Calculated properties

| formula | space group | theory | cell volume per atom [Å3/atom] |
|---|---|---|---|
| monoclinic Mg₃HfZr₂N₆ | No. 12 | r2SCAN | 11.4 |